orthorhombic WSi2C3 (space group No. 44)
functional: DFT-PBEsol
theoretical energy band gap: 0.00 eV

monoclinic Pb3SSe2 (space group No. 11), V_Se^{0} (site 1 of 2), 24-atom cell
functional: DFT-r2SCAN
mean radial shift ⟨Δr⟩ of the defect's first neighbours (negative if inward): -0.106 angstrom
largest host-atom relaxation distance: 0.307 angstrom

tetragonal Zr4Cu3 (space group No. 139)
functional: DFT-r2SCAN
a-axis length: 3.249 angstrom
cell parameter along the c axis: 24.11 angstrom
mass density: 7.249 g/cc
avg. NN distance r_NN: 2.766 angstrom
minimum nearest-neighbour distance: 2.586 angstrom

InHS (space group P-1), As substituting for S, 1 in 8
functional: rVV10
total magnetic moment per cell: 0.978 Bohr magnetons
largest on-site spin moment: 0.217 Bohr magnetons

(010)-oriented monoclinic Ba2GeO2S2 surface (space group No. 11), 6.1 Å film
functional: N12
theoretical minimum direct band gap: 3.353 eV

tetragonal Ta2WB2 (space group No. 127)
functional: vdW-DF3-opt1
remark: doubtful: it includes the strain energy of another functional's geometry
ΔE_f: -0.68 eV/atom

orthorhombic LaPtGa2Al (space group No. 44)
functional: PET-OMat-S (machine-learned potential)
remark: without LO-TO splitting
highest optical phonon frequency at Γ: 308 cm⁻¹

CdZn3SeTe3 (space group R3m), In substituting for Cd, 1 in 4
functional: AM05
remark: doubtful: it includes the strain energy of another functional's geometry
energy of substitution: 0.95 eV

W2TiMoTe8 (space group P1)
functional: rVV10
DOS within ~0.4 eV of E_F: 0.503 states/eV per atom

BaCoNiP2, slab model of the (100) surface, about 8 Å thick, with Ca for the outermost Ba
functional: DFT-HSE06
DOS within ~0.2 eV of E_F: 0.332 states/eV per atom

hexagonal HfTiAsP (space group No. 186), V_Ti^{0}, 32-atom cell
functional: AM05
DOS within ~0.4 eV of E_F: 0.431 states/eV per atom

(110)-oriented tetragonal Ti2Rh surface (space group No. 139), 8.6 Å film
functional: DFT-r2SCAN
vacuum work function: 4.22 eV